rVV10 gives stibnite antimony sulfide (space group Pnma) (-1% axial strain in the [001] direction) a lowest Γ-point phonon frequency excluding acoustic modes (imaginary reported as negative) of 19.17 cm-1.
PBEsol predicts that tetragonal Ge$_2$MoTi$_2$Zr (space group P4mm) has a lowest Γ-point phonon frequency excluding acoustic modes (imaginary reported as negative) of 96.18 cm-1, a phonon-limited basal-plane resistivity at room temperature of 21.30 micro-ohm cm, a c-axis electron-phonon resistivity at room temperature of 59.34 micro-ohm cm, a λ$_{ep}$ of 0.321 and an electronic mean free path at room temperature of 5.261 nm.
PBEsol gives rhombohedral Al$_2$B$_2$GaSb$_5$ (space group R3m) (ε = -1.5% along [0001], all other strain components zero) a lowest Γ-point phonon frequency excluding acoustic modes (imaginary reported as negative) of 33.73 cm-1.
PBEsol predicts that InGa3P4 (space group P3m1) (-3.6% biaxial strain in the (10-10) plane, other dimensions held) has a lowest Γ-point phonon frequency excluding acoustic modes (imaginary reported as negative) of 40.14 cm-1.
r2SCAN predicts that magnesium metasilicate post-perovskite ([010]–[100] shear strain: +3.38%) has a lowest Γ-point phonon frequency excluding acoustic modes (imaginary reported as negative) of 202.2 cm-1.
r2SCAN predicts that Pb3Si5 (space group I-42m) has a lowest Γ-point phonon frequency excluding acoustic modes (imaginary reported as negative) of 52.22 cm-1.
MACE-MPA-0 (machine-learned potential) predicts that MgCu2GeTe4 (space group I-42m) has a lowest Γ-point phonon frequency excluding acoustic modes (imaginary reported as negative) of 46.39 cm-1.
PBEsol predicts that Rb2CaMgF6 (space group Fm-3m) (at 1.5 GPa) has a lowest Γ-point phonon frequency excluding acoustic modes (imaginary reported as negative) of 70.14 cm-1.
HSE06+D3 gives GaCl2I (space group P-1) (at 1 GPa) a lowest Γ-point phonon frequency excluding acoustic modes (imaginary reported as negative) of 38.48 cm-1.
SOGGA11 predicts that cubic thallium tantalum selenide (space group I-43m) has a lowest Γ-point phonon frequency excluding acoustic modes (imaginary reported as negative) of -59.74 cm-1.
PBEsol+D3(BJ)-ATM gives cubic InRh$_2$Zn (space group Fm-3m) (using the LiRh$_2$In cell parameters) a lowest Γ-point phonon frequency excluding acoustic modes (imaginary reported as negative) of 189.1 cm-1.
HSE06 predicts that dhcp palladium has a lowest Γ-point phonon frequency excluding acoustic modes (imaginary reported as negative) of 25.39 cm-1.
PET-MAD-S 1.6+D3(BJ) (machine-learned potential) gives cubic GeHfIrLi (space group F-43m) a lowest Γ-point phonon frequency excluding acoustic modes (imaginary reported as negative) of 152.3 cm-1, a direction-averaged lattice contribution to the thermal conductivity at room temperature of 5.164 W/m·K and a mean κ$_{lat}$ of the monoisotopic crystal at room temperature of 5.258 W/m·K.
HSE06 predicts that monoclinic AgO$_3$Se (space group P2$_1$/m) ((001)-plane biaxial strain: +1.5%) has a lowest Γ-point phonon frequency excluding acoustic modes (imaginary reported as negative) of -187.9 cm-1.
HSE06 gives tetragonal Mo$_2$Si (space group I4/mcm) a lowest Γ-point phonon frequency excluding acoustic modes (imaginary reported as negative) of 130.9 cm-1.
r2SCAN gives tetragonal Ge$_3$Si (space group I-42d) a lowest Γ-point phonon frequency excluding acoustic modes (imaginary reported as negative) of 92.86 cm-1.
PBEsol predicts that SrZnSi2N4 (space group I-4) has a lowest Γ-point phonon frequency excluding acoustic modes (imaginary reported as negative) of 144.9 cm-1, an average ε$_∞$ of 5.733, a zero-frequency electronic refractive index (directional average) of 2.394 and a birefringence Δn (n$_e$ − n$_o$) of -0.109.
PBEsol predicts that trigonal InN$_3$Sc$_2$ (space group P-3m1) has a lowest Γ-point phonon frequency excluding acoustic modes (imaginary reported as negative) of 119.8 cm-1, a direction-averaged lattice contribution to the thermal conductivity at room temperature of 12.41 W/m·K, a basal-plane (⊥ c) lattice thermal conductivity at room temperature of 13.88 W/m·K, a phonon thermal conductivity along the c-axis at room temperature of 9.474 W/m·K and a mean κ$_{lat}$ of the monoisotopic crystal at room temperature of 12.42 W/m·K.
r2SCAN gives rhombohedral magnesium telluride (space group R3m) ((0001)-plane biaxial strain: +0.5%) a lowest Γ-point phonon frequency excluding acoustic modes (imaginary reported as negative) of 37.96 cm-1, a direction-averaged lattice contribution to the thermal conductivity at room temperature of 14.78 W/m·K, a basal-plane (⊥ c) lattice thermal conductivity at room temperature of 14.93 W/m·K, a phonon thermal conductivity along the c-axis at room temperature of 14.48 W/m·K and a mean κ$_{lat}$ of the monoisotopic crystal at room temperature of 15.69 W/m·K.
r²SCAN+D3(BJ) gives rhombohedral Pt$_3$Se$_5$Te (space group R3) a lowest Γ-point phonon frequency excluding acoustic modes (imaginary reported as negative) of 94.40 cm-1.
r2SCAN gives BSi2P (space group I-42d) (at 4 GPa) a lowest Γ-point phonon frequency excluding acoustic modes (imaginary reported as negative) of 213.8 cm-1.
MACE-MPA-0 (machine-learned potential) gives gamma′-GaNi$_3$ a lowest Γ-point phonon frequency excluding acoustic modes (imaginary reported as negative) of 158.1 cm-1.
r2SCAN gives monoclinic AlCdCuSe$_3$ (space group Cm) a lowest Γ-point phonon frequency excluding acoustic modes (imaginary reported as negative) of 47.29 cm-1, a direction-averaged lattice contribution to the thermal conductivity at room temperature of 4.533 W/m·K and a mean κ$_{lat}$ of the monoisotopic crystal at room temperature of 4.572 W/m·K.
r2SCAN gives rhombohedral Br$_6$In$_2$KLu (space group R3) a lowest Γ-point phonon frequency excluding acoustic modes (imaginary reported as negative) of 31.48 cm-1, an average ε$_∞$ of 3.516, a zero-frequency electronic refractive index (directional average) of 1.875 and a birefringence Δn (n$_e$ − n$_o$) of -0.041.
PET-OMat-S (machine-learned potential) predicts that Cr7Ge (space group Pm-3) has a lowest Γ-point phonon frequency excluding acoustic modes (imaginary reported as negative) of 152.2 cm-1.
r2SCAN gives LiLa2RuO6 (space group C2/m) (remark: not the ground state) a lowest Γ-point phonon frequency excluding acoustic modes (imaginary reported as negative) of 88.27 cm-1.
PBEsol predicts that tetragonal CaRuZn$_2$ (space group P4/mmm) has a lowest Γ-point phonon frequency excluding acoustic modes (imaginary reported as negative) of 141.8 cm-1.
PBEsol predicts that Mo2TaW2N5 (space group P3m1) has a lowest Γ-point phonon frequency excluding acoustic modes (imaginary reported as negative) of 63.07 cm-1, a phonon-limited basal-plane resistivity at room temperature of 35.58 micro-ohm cm, a c-axis electron-phonon resistivity at room temperature of 49.64 micro-ohm cm, a λ$_{ep}$ of 1.193 and an electronic mean free path at room temperature of 2.387 nm.
EAM (force field) gives tetragonal Au$_4$Ti (space group I4/m) (-0.75% axial strain in the [100] direction) a lowest Γ-point phonon frequency excluding acoustic modes (imaginary reported as negative) of 71.62 cm-1.
HISS gives tetragonal AgY$_3$Zn$_2$ (space group P4/mmm) a lowest Γ-point phonon frequency excluding acoustic modes (imaginary reported as negative) of 77.23 cm-1.
HSE06+D3(BJ) predicts that monoclinic iodine bromide (space group P2$_1$/c) (at p = 3 GPa) has a lowest Γ-point phonon frequency excluding acoustic modes (imaginary reported as negative) of 26.31 cm-1.
PBEsol predicts that trigonal Co$_2$CuNb$_3$ (space group P-3m1) has a lowest Γ-point phonon frequency excluding acoustic modes (imaginary reported as negative) of 113.5 cm-1.